Simulation summary

| formula | space group | theory | result |
|---|---|---|---|
| MgCd₃TeS₂Se | Pm | r2SCAN+D3(BJ)-ATM | conduction-band effective mass 0.15 m_e |
| Nb₂AlSiGe | Imm2 | DFT-r2SCAN | lowest optical-branch frequency at the BZ center (negative for an imaginary mode) 92.90 cm^-1 |
| Ga₃Al₃P₄As₂ | P3m1 | WC | conduction-band effective mass 0.35 m_e |
| potassium sulfhydrate | P2₁/m | DFT-PBEsol | theoretical band gap 3.24 eV |